Simulation summary

Compound & Symmetry & Theory & Remark & m$_{e}$* [m_e] \\
\hline
Be$_{4}$GaIr & F-43m & PBEsol & doubtful: the gap is so narrow that the bands may be inverted & 0.13 \\
Ba$_{2}$S$_{3}$Sr & P-3m1 & rev-vdW-DF2 & - & 0.43 \\
PbSe$_{3}$TeZn$_{3}$ & Pmm2 & HISS & - & 0.31 \\
LiRhSiTi & F-43m & rSCAN & - & 0.72 \\
AlAs$_{3}$Ga$_{4}$P$_{2}$ & R3m & r²SCAN & - & 0.12 \\
Ag$_{2}$MgSSe$_{3}$Si & Cm & r²SCAN & - & 0.19 \\
BrCa$_{2}$I$_{5}$K$_{2}$ & P1 & r²SCAN & - & 0.34 \\
HLuO & R-3m & AM05 & - & 0.70 \\